DFT results

1. FeRu$_{2}$Ta (Fm-3m), neutral Fe$_{Ta}$, 32-atom host supercell: GGA-PBEsol spin polarization near the Fermi level -17.66 %, net spin magnetic moment per cell 39.09 Bohr magnetons, maximum local spin moment 3.191 Bohr magnetons
2. Ge (P4$_{3}$2$_{1}$2), (100) surface, H-passivated thin film, t = 11.9 Å: rMS-RPBEl (remark: doubtful: it includes the strain energy of another functional's geometry) surface formation energy with respect to the bulk and H$_{2}$ molecules 0.418 J/m^2
3. FeScLa$_{2}$O$_{6}$ (P-1), neutral V$_{La}$, 30-atom host supercell: GGA-PBEsol (remark: not the ground state; doubtful) net spin magnetic moment per cell 10 Bohr magnetons, maximum local spin moment 3.841 Bohr magnetons
4. CuAg$_{2}$PS$_{4}$ (I-4), (100) surface, slab thickness = 8.3 Å: PET-OMAD-S+D3(BJ) (machine-learned potential) specific surface energy 0.83 J/m^2
5. Ga$_{2}$AuLa (R-3m), neutral La$_{Au}$, 32-atom cell, μ$_{i}$ = μ$_{i}$(pure element): r²SCAN formation energy E$_{f}$ 1.68 eV
6. SrPd4In6 (I-42m), Ag substituting for Pd, 1 in 12: r²SCAN density of states N(E) averaged over approximately E$_{F}$ ± 0.4 eV 0.409 states/eV per atom
7. RuLaBa$_{2}$O$_{6}$ (P-1), As$_{O}$ (site 3 of 3), 1 out of 18: B1WC (remark: not the ground state) calculated maximum gap around the Fermi energy 0.547 eV, calculated energy of the lowest unoccupied state relative to the highest occupied state 0.000 eV, net spin magnetic moment per cell 8 Bohr magnetons, maximum local spin moment 1.926 Bohr magnetons
8. SnSr$_{2}$O$_{4}$ (P4$_{2}$/ncm), Na$_{Sr}$, 1 out of 8: optB86b-vdW net spin magnetic moment per cell 1.001 Bohr magnetons, maximum local spin moment 0.156 Bohr magnetons
9. Mo$_{4}$V (C2/m): r²SCAN density of states N(E) averaged over approximately E$_{F}$ ± 0.2 eV 0.502 states/eV per atom
10. InCaCl$_{3}$ (Cmcm), Zn$_{In}$, 1 out of 6: DFT-LDA calculated energy of the lowest unoccupied state relative to the highest occupied state 0.559 eV
11. Al$_{3}$NiCo$_{2}$ (P3m1), (11-20) surface, slab thickness = 4.0 Å: PBEsol+DMFT calculated E$_{gap}$ 0.00 eV
12. PdZrGe (Pnma), (010) surface, slab thickness = 7.9 Å: r²SCAN mean nearest-neighbour distance 2.589 angstrom, z$_{max}$ − z$_{min}$ of the slab's atomic positions 6.302 angstrom, shortest interatomic distance 2.467 angstrom
13. PdIrGe$_{2}$ (Pmn2$_{1}$): PET-OMAD-S (machine-learned potential) cell volume per atom 15.5 A^3/atom
14. Ru$_{5}$Ti$_{4}$Ge (P4/mmm): GGA-PBEsol cell volume per atom 14.0 A^3/atom
15. BiSn$_{3}$In$_{4}$Au$_{4}$ (Pm): r²SCAN density of states N(E) averaged over approximately E$_{F}$ ± 0.4 eV 0.408 states/eV per atom, G$_{Hill}$ 11.18 GPa, E$_{VRH}$ 31.46 GPa, ΔH$_{mix}$ relative to AuInBi (R-3m) and AuInSn (R-3m) 2.397 meV/atom, ν$_{H}$ 0.407, longitudinal acoustic velocity (polycrystalline average) 2.672 km s⁻¹
16. Al$_{2}$Ti$_{6}$N (Fm-3m), Zr$_{Ti}$, 1 out of 24: HSE (remark: doubtful: the cells may differ in a second way, such as a distortion that only some of them made, so their differences needn't come from the stated change) density of states N(E) averaged over approximately E$_{F}$ ± 0.4 eV 0.619 states/eV per atom
17. Fe2AlGe (Fm-3m), Sb substituting for Ge, 1 in 8: r²SCAN density of states N(E) averaged over approximately E$_{F}$ ± 0.4 eV 0.749 states/eV per atom, spin polarization near the Fermi level -12.15 %, maximum local spin moment 0.145 Bohr magnetons
18. Hg5ZnSeTe5 (P1), Bi substituting for Te (site 4 of 5), 1 in 15: HSE calculated energy of the lowest unoccupied state relative to the highest occupied state 0.000 eV
19. BiZrY (I4/mmm), (100) surface, slab thickness = 8.5 Å: mBEEF (remark: doubtful: it includes the strain energy of another functional's geometry) specific surface energy 1.27 J/m^2
20. Al$_{2}$Li$_{2}$Se$_{3}$S (C2): GGA-PBEsol cell volume per atom 22.2 A^3/atom
21. TiMn2O6 (P-31m): r2SCAN+rVV10 (remark: not the ground state) maximum local spin moment 2.579 Bohr magnetons
22. SrMnZrN3 (P21/m), (001) surface, 14.6 Å film: HSE density of states N(E) averaged over approximately E$_{F}$ ± 0.2 eV 0.076 states/eV per atom, spin polarization near the Fermi level 26.80 %, maximum local spin moment 2.304 Bohr magnetons
23. ZnCN$_{2}$ (R-3m), neutral F$_{i}$, 32-atom host supercell: GGA-PBEsol (remark: doubtful) net spin magnetic moment per cell 0.499 Bohr magnetons, maximum local spin moment 0.103 Bohr magnetons
24. ZrSSe (Pnma), (010) surface, slab thickness = 3.8 Å: GGA-PBEsol electron affinity 4.67 eV
25. ZrTiCoPd (P4mm), (110) surface, 4.2 Å film: HISS (remark: doubtful: it includes the strain energy of another functional's geometry) specific surface energy 1.74 J/m^2
26. Cu$_{2}$SiSSe$_{2}$ (Cmc2$_{1}$), In$_{Si}$, 1 out of 6: HSE (remark: doubtful: it includes the strain energy of another functional's geometry) substitution energy E$_{sub}$ 0.45 eV
27. rutile MgF$_{2}$ (P4$_{2}$/mnm), (101) surface, slab thickness = 12.8 Å: HSE ionization energy 9.94 eV
28. AuRb$_{2}$Cl (R-3m): optB88-vdW calculated E$_{gap}$ 2.63 eV
29. In$_{4}$Rh$_{5}$Mn (P4/mmm), (110) surface, slab thickness = 4.5 Å: HSE03 total magnetic moment per atom 0.53 μB per atom
30. FeRuMgP$_{2}$ (I-4m2): r²SCAN density of states N(E) averaged over approximately E$_{F}$ ± 0.4 eV 0.504 states/eV per atom
31. CdAgKSe$_{2}$ (P-1): TASK calculated maximum gap around the Fermi energy 3.063 eV, calculated energy of the lowest unoccupied state relative to the highest occupied state 3.063 eV
32. Zr2GaN (R3m), (11-20) surface, 4.8 Å film: GGA-PBEsol specific surface energy 1.93 J/m^2